First-principles data

## polar Pca2₁ ZrO2 containing Al on 6.25% of cation sites together with compensating O-site vacancies on 1.56% of O sites, in-plane cell vectors of the polar phase's (111) plane scaled by 0% biaxial strain, own orientation of lowest energy, one special quasi-random Zr30Al2O63 cell
LDA results
remark: not checked against measurements
energy relative to the polar orthorhombic Pca2_1 film: 0.0 meV per formula unit

## O vacancy that has trapped two H in amorphous In–Ga–Zn oxide of composition In:Ga:Zn = 2:1:2, 7 electron-trapping sites sampled, Fermi level at the CBM
HISS results
remark: a learned potential made the glass; not checked against measurements
percentage of sites whose stable charge state is +2: 100 %

## cubic Rh (Fm-3m), unsupported 1.21-nm-thick nanosheet with (110) faces, made, slab of 9 atomic layers, ordered O adlayer (9.8 atoms/nm²) on the top surface
PBEsol on rescaled r²SCAN geometries results
remark: functionals differ widely on its moments
maximum magnetic moment per atomic site: 0.00 μ_B

## α-cristobalite SiO2(101) surface with 4.9 single silanol groups per nm², C atom (in C7H11HfN; bonded to 3 H and N; one of 2 alike) of the adsorbed product of the step O-Hf(C5H5)(NMe2)2* + H → O-Hf(C5H5)(NMe2)* + HNMe2 (earlier: HfCp(NMe2)3 binds at O-H and loses NMe2 as HNMe2), adsorbate coverage of 0.61 per nm²
HSE06 ΔSCF on r²SCAN+rVV10 geometries results
remark: its lab check passed, but had no case like this; the product may have lower forms
binding energy Eb of the carbon 1s level with respect to the vacuum level of the surface without adsorbates (calibrated to one measured line): 290.45 eV

## a-InGaZnO4 at a low density of 5.53 g/cm³, Ga atom (neighbours O at 1.79, 1.83, 1.89 and 1.95 Å; nearest metal Zn at 2.82 Å; 3.06 Å from the defect) at an O vacancy (charge +2; the missing O was bonded to 1 In and 2 Ga; nearest metals In at 2.3 Å, Ga at 2.5 Å, Zn at 2.9 Å, Ga at 3.1 Å and Ga at 3.5 Å)
LAK on r²SCAN geometries results
remark: such values missed their lab check; a learned potential made the glass
⁷¹Ga quadrupolar coupling constant C_Q: -20.1 MHz
asymmetry parameter η of the electric field gradient tensor: 0.46

## SiCl2CH2CHCH2(a) → CH2CHCH2(a) + SiCl2(a), NiSi(111), Ni/Si termination
r²SCAN+rVV10//rev-vdW-DF2 results
remark: not checked against measurements
surface reaction energy ΔE, each adsorbate in its own cell: -0.52 eV

## amorphous Al2O3 film on amorphous InGaZn4O7, O atom (bonded to 3 Al at 1.77 to 1.94 Å; 4.7 Å from the defect's centre; 3.6 Å into the amorphous Al2O3 from the interface) at an O vacancy with added 2 H (charge +4; 0.1 Å into the amorphous InGaZn4O7 from the interface) in a stack
PBEsol ΔSCF on HSE06 geometries results
remark: atoms' shifts narrowly missed their lab check; one small model of the interface; includes a wider rearrangement of the stack; the passivant doesn't stay bonded at the defect; includes this model's interface dipole
EB − ⟨EB⟩ for O 1s (average taken inside the amorphous InGaZn4O7 without the defect): 1.26 eV
initial-state O 1s CLS vs. the mean line of the defect-free a-InGaZn4O7 interior: -0.06 eV
screening contribution to the O 1s binding-energy shift with respect to the average inside the a-InGaZn4O7 without the defect: 1.32 eV

## bare Cu(111), reaction HfI4 → HfI3* + I* at a full inhibitor layer of acetic acid (bound by AcOH → C2H3O2* + ½ H2; 6.7 per nm²), 1.48 nm² cell, gas at 10 Pa
transition-state theory on optB88-vdW//r²SCAN+rVV10 results
remark: not checked against measurements; a higher saddle may lie on the way; from a constrained structure, not a true saddle; the inhibitors move aside, over an unknown barrier; the top may be a constrained point on the way into the layer; with estimated vibrations
log₁₀ of the net reaction rate per surface site (s⁻¹) at 150 °C, side reactions ignored: -5.4
log₁₀ of the net reaction rate per surface site (s⁻¹) at 250 °C, side reactions ignored: -4.8
log₁₀ of the net reaction rate per surface site (s⁻¹) at 350 °C, side reactions ignored: -4.3

## In,Ta co-doped antipolar orthorhombic Pbca ZrO2 with 6.25% In and 6.25% Ta on the cation sites, stress-free, Zr28In2Ta2O64 SQS supercell, one configuration
r²SCAN+rVV10 results
crystal volume per cation-sublattice site: 33.51 Å^3

## polar orthorhombic (space group No. 29) Hf0.5Zr0.5O2 co-substituted with Al (12.5% of cation sites) and Ti (6.25% of cation sites) plus compensating O-site vacancies (3.12% of O sites), at zero stress, single quasirandom Hf13Zr13Al4Ti2O62 supercell without domain walls, tensor axes: 1 long axis, 3 along P (P = 0 in fluorite)
HSE06 results
remark: not checked against measurements; the polar phase is strongly distorted; a more distorted form of the stress-free polar phase is lower
stiffness matrix element C11: 178 GPa
stiffness matrix element C22: 316 GPa
stiffness matrix element C33: 273 GPa
stiffness matrix element C23: 95 GPa
stiffness matrix element C13: -1 GPa
stiffness matrix element C12: 79 GPa

## am-Ga2O3, Ga atom (bonded to 4 O; 3.20 Å from the defect) at interstitial H (charge +1; as a hydroxyl; nearest metals Ga at 2.3 Å, Ga at 2.3 Å, Ga at 2.8 Å, Ga at 2.8 Å and Ga at 3.2 Å)
LAK on r²SCAN geometries results
remark: such values missed their lab check; a learned potential made the glass
⁷¹Ga quadrupolar coupling constant C_Q: 10.5 MHz

## OsOF2⁺ + O + 2e⁻ channel in electron ionization of gaseous OsO2F2
ωB97M-V//ωB97X-D3(BJ) results
remark: not checked against measurements
thermodynamic energy threshold E_thr at 0 K: 14.37 eV

## an isolated pair of neutral Kr and Bi atoms, lowest electronic state found, relative to the separate atoms
scalar-relativistic PBE0 results
remark: not checked against measurements
V(r = 0.8 Å): 700.7 eV
V(r = 0.9 Å): 437.0 eV
V(r = 1 Å): 280.1 eV

## amorphous phase of In-Ga-Zn-O with 1:1:2 cation stoichiometry, O atom (neighbours Ga at 1.85 Å (which has 3 O), Zn at 2.00 Å (4 O), In at 2.26 Å (6 O); 2.75 Å from the defect) at an O vacancy (charge +1; the missing O was bonded to 1 In, 1 Ga and 2 Zn; nearest metals Ga at 1.7 Å, Zn at 2.2 Å, In at 2.4 Å, Zn at 2.9 Å and Ga at 3.2 Å)
LAK on r²SCAN geometries results
remark: a learned potential made the glass; this form is never the stable one in HSE06
s-orbital spin population in the atom's PAW sphere: 0.005 electrons
atomic p spin population (PAW sphere): 0.061 electrons

## a-Si3N4 with 4.3 NH2/nm² and 4.3 NH/nm², reaction imidazole → N2C3H3* + H* (by N-H scission, opening one of the surface's Si-N bonds), 10 Pa gas pressure, 1.16 nm² cell
transition-state theory on HSE06-D3(BJ)//r²SCAN+rVV10 results
remark: r2SCAN+rVV10 missed its lab check on sticking probabilities; its edge-sharing tetrahedra may be unusually reactive; one patch of a glass that a learned potential made; the product can fall back, so it assumes a further step that takes 1 s; the slab has a lower form
log₁₀ of the net reaction rate per surface site (s⁻¹) at 150 °C, side reactions ignored: -4.8
log₁₀ of the net reaction rate per surface site (s⁻¹) at 250 °C, side reactions ignored: -6.3
log₁₀ of the net reaction rate per surface site (s⁻¹) at 350 °C, side reactions ignored: -7.4
log₁₀ of the net reaction rate per surface site (s⁻¹) at 450 °C, side reactions ignored: -8.1

## hydroxylated α-Al2O3(0001), with 15.3 bridging OH per nm², etch step *Al + *OH + HF(g) + NH3(g) → *Al-F + H2O(g) + NH3(g) (HF turning OH into H2O, with NH3 as the proton's relay), 1.37 nm² cell
r²SCAN+rVV10 results
remark: not checked against measurements; a better way to the gas may need less; a surface atom is also pulled from its site
E_des,total (both gaseous products): 1.75 eV

## cubic AlAgLi2 (F-43m), r2SCAN-optimized geometry
r2SCAN results
⟨vF⟩: 11.0 ×10⁵ m/s

## the gas-phase reaction Sn(NH2)(NMe2)3 → Sn(NH2)(NMe2)2 + NMe2
a collision-limit estimate on ωB97M(2)//PBE0-D3(BJ) results
remark: not checked against measurements
log10(k∞,max/s⁻¹) at 200 °C: -7.0
log10(k∞,max/s⁻¹) at 300 °C: -2.3
log10(k∞,max/s⁻¹) at 400 °C: 1.1

## Ir(111)-(2×2) with 0.25 ML of O in fcc sites, C atom (in C9H15Pt; bonded to 3 H and Pt; 5.4 Å above the adsorbate-free surface's top heavy atom) of the adsorbed product of the step Pt(MeCp)Me3 → C9H15Pt* + H* (Pt(MeCp)Me3 dissociates at a C-H bond of the ring's methyl), adsorbate coverage of 0.98 per nm²
r²SCAN ΔSCF on r²SCAN+rVV10 geometries results
remark: not checked against measurements; the product may have lower forms
initial-state part of the C 1s shift (relative to C bonded to 3 H and Pt in gaseous Pt(MeCp)Me3, after adding the adsorbate-free surface's work function): 2.33 eV

## aqueous-phase reaction of SiF3-OH with water that breaks the Si–O bond, associative mechanism, in pure water, 3 extra water molecules treated explicitly
r²SCAN-D4/SMD//B3LYP-D4 results
remark: this method missed its lab check; the change with temperature is unreliable
log10(k_Eyring/s⁻¹) per bond at 80 °C in pure water: 9.1
log10(k_Eyring/s⁻¹) per bond at 160 °C in pure water: 8.4

## wurtzite-type CoO(0001) surface with a bridging OH coverage of 5.7 nm⁻² (model of the native oxide of Co), reaction Ru(tmm)(CO)3 → C7H5O3Ru* + H* (by C-H scission, and then H2O leaves to the gas, taking the surface's OH with it; Ru(tmm)(CO)3 = tricarbonyl(trimethylenemethane)ruthenium), 10 Pa gas pressure, 1.40 nm² cell
transition-state theory on optB88-vdW//r²SCAN+rVV10 results
remark: r2SCAN+rVV10 missed its lab check on sticking probabilities; a lower path may exist; this method nearly closes the oxide's gap; with estimated vibrations
Arrhenius parameter Ea for the rate constant from the adsorbed state at 250 °C: 0.78 eV
log10 of the rate constant from the adsorbed state in s⁻¹ at 250 °C: 5.0
log10(k_rev/s⁻¹) at 250 °C: 8.3
log10 of the reaction probability at 250 °C: -9.1

## the reaction OH* → H* + O* on Si-terminated TaSi2(10-12)
RPBE//rev-vdW-DF2 results
remark: not checked against measurements; the surface itself rearranges
surface reaction energy ΔE, each adsorbate in its own cell: -0.55 eV

## a free-standing (101) film of 6 cation layers cut from polar orthorhombic (Pca21) Hf0.5Zr0.5O2, polar axis c, Hf and Zr in alternate planes, 1×2 cell, with 1 × (O²⁻ added on the positive face and O²⁻ taken off on the negative face) per 74 Å² cell
HSE06 on r²SCAN+rVV10 geometries results
remark: this method missed its lab check; the k-mesh can miss a band edge
ionization energy from the bulk VBM at the positive polar surface: 7.85 eV
ionisation energy I from bulk Ev at the surface with negative bound charge: 7.20 eV

## orthorhombic AlNi2Lu2 (Immm), structure optimized with r2SCAN, axes chosen so that c > b > a
PBEsol + Boltzmann transport with a constant mean free path results
remark: not checked against measurements
transverse orbital magnetoresistance Δρ/ρ at Bλ = 100 T nm (averaged over three axes): 1.8 %
transverse orbital magnetoresistance Δρ/ρ at Bλ = 1000 T nm (averaged over three axes): 43 %
three-axis-averaged longitudinal orbital magnetoresistance at Bλ = 100 T·nm: 0.99 %
three-axis-averaged longitudinal orbital magnetoresistance at Bλ = 1000 T·nm: 20 %

## gaseous IrF3Cl⁺, singlet, cation of: chlorotrifluoroiridium
ωB97X-D3(BJ) results
remark: a ground state's spin is unsure
Ir–F distance (center to ligand): 1.792 angstrom
distance between the iridium and chlorine atoms: 2.167 angstrom
bond angle ∠(Cl–Ir–F): 100 °
F-Ir-F bond angle: 117 °

## bilayer of WSSe (S-W-Se from the bottom) in AbA BaB stacking, bottom-up stacking notation, uppercase anions
HSE06 on r²SCAN+rVV10 geometries results
remark: not checked against measurements
E_VBM(Γ) − E_vac (top side): -4.683 eV
share of the VBM partial charge density in layer 1 from the bottom: 83 %
share of the VBM partial charge density in layer 2 from the bottom: 17 %
conduction band minimum at K relative to the top vacuum level: -3.260 eV
projected weight of the lowest-energy conduction band state on layer 1 from the bottom: 0.00 %
projected weight of the lowest-energy conduction band state on layer 2 from the bottom: 100 %

## gas-phase reaction TaBr4 → TaBr3 + Br
r²SCAN-D4//PBE0-D3(BJ) results
remark: a ground state's spin is unsure
enthalpy of bond dissociation at 298 K: 376.5 kJ mol⁻¹

## single arsenic atom substituted into the molybdenum lattice 3.0 Å beneath the (100) face
RPBE on rescaled rev-vdW-DF2 geometries results
remark: the same calculation in rev-vdW-DF2 missed its lab check on pure metals
substitutional incorporation energy (As source: gaseous AsH3 minus 3/2 H2, Mo sink: crystalline Mo): -0.05 eV
energy of the impurity at this site relative to the same kind of site 4.6 Å deep (negative means more stable here): -0.51 eV

## gas-phase reaction BH2(NMe2) → BH3 + MeN=CH2
ωB97M(2)//PBE0-D3(BJ) results
remark: not checked against measurements
ΔH_298K for the reaction: 261.7 kJ mol⁻¹

## gaseous Al(nPr)Cl, name: chloro(propyl)aluminium
ωB97M-V//ωB97X-D3(BJ) results
Al 3p weight in the hole orbital created by vertical ionization: 32 %
Al 3s weight in the hole orbital created by vertical ionization: 32 %
C 2p weight in the hole orbital created by vertical ionization: 16 %
Cl 3p weight in the hole orbital created by vertical ionization: 9 %
fraction of the vertically ionized orbital outside the occupied free-atom shells: 6 %
root-mean-square (RMS) radius of the orbital from which the electron is removed in vertical ionization: 1.9 angstrom

## hydroxylated monoclinic HfO2(-111) slab carrying 2.3 bridging and 2.3 terminal OH groups per square nanometer, band of the rock of CH3 bonded to Si (the highest in wavenumber of 3 such; 3 modes per cell) at the reacting site after the step O-H* + SiMe3(NMe2) → O-SiMe3* + HNMe2, computational cell 1.3 nm² in area
r²SCAN+rVV10 results
remark: such values missed their lab check in r2SCAN+rVV10; the product may have lower forms
ω_harm (intensity-weighted mean): 846 1/cm
harmonic vibrational frequency upon H-to-D isotopic substitution: 735 1/cm

## zinc-blende Si0.5Ge0.5 (F-43m), C_{i}, chemically ordered alloy, total spin moment of 0 μ_B in the 0 charge state and 1 μ_B in the -1 charge state
DD-r²SCAN results
generalised configuration coordinate offset ΔQ between the 0 and -1 charge states: 2.33 amu^½ Å
maximum atomic displacement between charge states 0 and -1: 0.25 angstrom